r²SCAN molecular dynamics predicts that the recoil ejection of SiCl from the surface of Si0.5Ge0.5(100)-(2 × 1) with singly H-capped dimer atoms and 0.8 × 10¹⁴ cm⁻² of H replaced by Cl (single trajectory, recoil energy 8.045 eV, whole SiCl group kicked along the outward surface normal, 3 Si–Ge bonds to the surface, group's Si atom 1.94 Å below the topmost atom, 1.22 nm² cell, 0 K) has a normal kinetic energy of SiCl at 10.32 fs of 7.14 eV, a normal kinetic energy of SiCl at 23.74 fs of 4.92 eV, a normal kinetic energy of SiCl at 36.56 fs of 3.34 eV, a normal kinetic energy of SiCl at 54.16 fs of 2.33 eV, a normal kinetic energy of SiCl at 73.96 fs of 1.66 eV and a normal kinetic energy of SiCl at 98.16 fs of 1.14 eV.